Calculated properties

Formula; System; Method; Remark; Reaction energy (each species adsorbed separately) [eV]
reaction Si2H6* + F* → SiH3SiH2* + HF* on Rh(111) precovered with 9.9 F per nm²; 1.01 nm² cell; RPBE//rev-vdW-DF2; "not checked against measurements; it may split as it lands; an adsorbed state may be short-lived"; -2.30